Computed values

DFT-LDA predicts that a neutral molybdenum-on-titanium antisite defect (site 1 of 2) in orthorhombic Ti2WMoS8 [Pmm2] (24-atom cell) has an average DOS within approximately ±0.4 eV of the Fermi level of 0.539 states/eV per atom.
r²SCAN+SOC gives a neutral magnesium-on-gold antisite defect in rhombohedral BaMgAuZn [R3m] (32-atom cell) an average DOS within approximately ±0.4 eV of the Fermi level of 0.574 states/eV per atom.
optB88-vdW gives cadmium incorporated on the aluminum sublattice (4-fold site) in orthorhombic SrAg2Al2 [Cmme] (1 in 12) an average DOS within approximately ±0.4 eV of the Fermi level of 0.499 states/eV per atom.
HSE gives a neutral fluorine self-interstitial in trigonal Rb2TcF6 [P-3m1] (27-atom cell) (remark: doubtful: the average over energy may be far from the value at the Fermi level itself, and can even change the other way) an average DOS within approximately ±0.4 eV of the Fermi level of 0.294 states/eV per atom.
r²SCAN gives platinum incorporated on the tin sublattice in D019 Fe3Sn (1 in 6) an average DOS within approximately ±0.4 eV of the Fermi level of 0.576 states/eV per atom, a degree of spin polarisation around EF of -38.92 % and a maximum site-projected spin moment of 2.837 μ_B.
r²SCAN gives a neutral missing tin atom (site 2 of 3) in tetragonal Ba2Pd3AuSn4 [P-4m2] (30-atom cell) an average DOS within approximately ±0.4 eV of the Fermi level of 0.538 states/eV per atom.
HSE gives a neutral oxygen interstitial defect in monoclinic V2W3N5 [Cm] (30-atom cell) an average DOS within approximately ±0.4 eV of the Fermi level of 0.345 states/eV per atom.
GGA-PBEsol gives hexagonal HfZrCTe [P63mc] an average DOS within approximately ±0.4 eV of the Fermi level of 0.255 states/eV per atom.